{"compound": "amorphous multicomponent oxide with In, Ga and Zn cations in a mole ratio of 3:1:1", "system": "In atom (bonded to 4 O; 3.89 Å from the defect) at interstitial H (charge -1; as a hydroxyl; nearest metals Zn at 2.4 Å, In at 2.6 Å, Ga at 2.6 Å, In at 2.7 Å and In at 2.9 Å)", "method": "r²SCAN", "remark": "such values missed their lab check, which had only other elements; a learned potential made the glass; metals trap two of the electrons, and in HSE06 such forms are almost never as stable as charge +1; includes a lasting rearrangement of the glass", "¹¹⁵In C_Q [MHz]": 221, "quadrupolar asymmetry": 0.45}
{"compound": "amorphous In-Zn-O with In:Zn = 5:1", "system": "In atom (bonded to 5 O; 3.66 Å from the defect) at an O vacancy (charge +2; the missing O was bonded to 3 In; nearest metals In at 2.3 Å, In at 2.5 Å, In at 2.8 Å, In at 3.2 Å and In at 3.2 Å)", "method": "r²SCAN", "remark": "such values missed their lab check, which had only other elements; a learned potential made the glass", "¹¹⁵In C_Q [MHz]": 216, "quadrupolar asymmetry": 0.46}